First-principles data

* Ta₃N₅ (space group Cmcm, orthorhombic), Se_N center, on the 8f site with 3 Ta neighbours at a mean 2.01 Å: HSE closest selenium–nitrogen distance, charge state +5 1.82 angstrom, Se off-site displacement, q = +5 2.06 angstrom, closest selenium–nitrogen distance, charge state +3 1.95 angstrom, Se off-site displacement, q = +3 1.53 angstrom, closest selenium–tantalum distance, charge state +1 2.46 angstrom, Se off-site displacement, q = +1 0.99 angstrom